tetragonal Cd2ZnTe3 (space group I-4m2, tetragonal), under an applied pressure of 2 GPa / SevenNet-0+D3(BJ) (machine-learned potential) / volume 31 Å³ per atom
rhombohedral K3NaCrCl6 (space group R-3m, rhombohedral), under an applied pressure of 8 GPa / MACE-MPA-0 (machine-learned potential) / volume 22 Å³ per atom